Computed values

With MEAM (force field), we obtain for CrCo2 [Cmcm] a lowest optical phonon frequency at Γ (imaginary shown as negative) of 93.57 cm^-1. Calculations on MnPd2Al4 [R-3m, No. 166] with r2SCAN yield a magnetic moment of 0.50 μ_B/atom. With PBEsol, we obtain for YAl2Hf3C5N [P1] a calculated band-gap energy of 0.00 eV. With HSE06, we obtain for IrRhNiAg [Cmm2, No. 35] (remark: doubtful: it includes the strain energy of another functional's geometry) a heat of formation of 0.19 eV per atom. With HISS, we obtain for Au9CuAg2 [Cmmm, No. 65] (at 8 GPa) an electronic density of states near the Fermi level (within about 0.4 eV) of 0.207 states/eV per atom. Calculations on Zn4Si3GeO12 [P-1, No. 2] (at 10 GPa) with PBEsol yield a volume per atom of 8.3 Å^3/atom. Calculations on LaTlSeTe [P-6m2, No. 187] (on the lattice of YTlSeTe) with HSE06 yield an avg. NN distance rNN of 3.102 Å and an average distance from the La site to its 6 nearest neighbors of 3.061 Å. With r2SCAN, we obtain for WGe4C5 [R3m, No. 160] a ρ of 7.296 g/cm3, an avg. NN distance rNN of 1.982 Å, a cell length a of 3.212 Å, a unit-cell edge length c of 40.85 Å and an average distance from the Ge site to its 4 nearest neighbors of 1.978 Å. Calculations on TaSn2PtS8 [P2/m, No. 10] with SCAN+rVV10 (remark: doubtful: it includes the strain energy of another functional's geometry) yield a heat of formation of -0.61 eV per atom. With r2SCAN+rVV10, we obtain for Hf2SnSSe5 [P3m1, No. 156] (-1% biaxial strain in the (0001) plane) a harmonic mean of the directional hole effective masses of 0.286 m0. Calculations on BaCu2O3 [Cmmm] (+1% biaxial strain in the (001) plane, other dimensions held) with HSE06 yield a calculated band-gap energy of 0.00 eV. With HSE06, we obtain for Ta4Fe2NiPdSn4 [I-4, No. 82] a calculated direct gap Eg,dir of 1.427 eV and a harmonic mean of the directional hole effective masses of 1.364 m0. Calculations on CaLaSe2 [P4/mmm, No. 123] (-1.5% biaxial strain in the (001) plane) with LDA yield a volume per atom of 25.3 Å^3/atom. Calculations on Rb2Al2Se3S [P1] with HSE06 yield a volume per atom of 32.0 Å^3/atom. Calculations on TaMoReSe6 [Cm, No. 8] with SevenNet-0+D3(BJ) (machine-learned potential) yield a lowest optical phonon frequency at Γ (imaginary shown as negative) of 40.45 cm^-1. Calculations on YSeF [C2/m, No. 12] with SCAN+rVV10 yield a harmonic mean of the directional hole effective masses of 0.833 m0. Calculations on VNb2MoSi4 [Pmmm, No. 47] (at 12 GPa) with PBEsol yield an electronic density of states near the Fermi level (within about 0.2 eV) of 0.604 states/eV per atom. Calculations on FrK2NbO4 [I-42m] with PET-MAD-S 1.6 (machine-learned potential) yield a lowest optical phonon frequency at Γ (imaginary shown as negative) of 56.74 cm^-1. Calculations on T′-La2CuO4 [I4/mmm] (+1.6% biaxial strain in the (100) plane, other dimensions held) with MACE-MPA-0 (machine-learned potential) yield a total energy per atom referenced to zero strain of 5.947 meV/atom and an average in-plane stress (tensile positive) of 3.894 GPa. Calculations on Ti2Au4Cd3 [P-3m1, No. 164] with LAK (remark: doubtful: it includes the strain energy of another functional's geometry) yield a heat of formation of -0.13 eV per atom. Calculations on Pb4GeS5 [I4] (-0.8% biaxial strain in the (001) plane) with PBEsol yield a median photon energy hν for optical transitions of 2.545 eV, a total energy per atom referenced to zero strain of 1.729 meV/atom and an average in-plane stress (tensile positive) of -1.291 GPa. With HSEsol, we obtain for WCr10 [C2/m, No. 12] a calculated band-gap energy of 0.00 eV. Calculations on SrO4 [C2/c, No. 15] (+2.4% shear strain between [100] and [010]) with r2SCAN yield a reflectivity at 589 nm of 87.75 %, a RI at 589 nm of 0.041, a k (589 nm) of 0.499, a RI at 193 nm of 1.584 and a k (193 nm) of 0.277. Calculations on RaPtCl6 [R-3m] with r2SCAN+rVV10 yield a volume per atom of 25.9 Å^3/atom.